DFT results

* rhombohedral Ta2Si6C7Ge (R3m): GFN1-xTB (tight binding) calculated bandgap 0.00 eV
* rhombohedral Pt3Mn4 (R3), at a pressure of 15 GPa: r2SCAN (remark: not the ground state) magnetic moment 2.30 μB/atom
* monoclinic MnAlB (C2/m): HSE06 Debye temperature (elastic) 819.4 K
* cubic Ta7Ge (Pm-3): MS-PBEl heat of formation -0.12 eV/atom
* tetragonal AuCu8 (I4/mmm): PBEsol calculated bandgap 0.00 eV
* monoclinic C2N4O4Te3 (C2/c), at a pressure of 6 GPa: MN12-SX calculated Eg (direct) 0.722 eV
* orthorhombic TaRuAl (Amm2): SCAN heat of formation -0.42 eV/atom
* tetragonal NaLiZnTe2 (I-4m2): PBEsol average electron effective mass 0.13 m_e
* triclinic C10H4N2S2 (P-1), under biaxial strain of +1% in the (010) plane, other dimensions fixed: r2SCAN+D3(BJ) directional harmonic mean hole mass ⟨1/mh*⟩⁻¹ 1.941 m_e, strain energy 0.222 meV/atom, average in-plane stress (σxx + σyy)/2 (tensile > 0) 0.277 GPa
* monoclinic C10H6Al2F4N4 (C2/m): SCAN0 calculated bandgap 5.80 eV
* Zr4CrN5 (R-3m): MS2 (remark: doubtful: it includes the strain energy of another functional's geometry) heat of formation -1.62 eV/atom
* RbKPb2As2 (P3m1): M06-SX calculated Eg (direct) 0.887 eV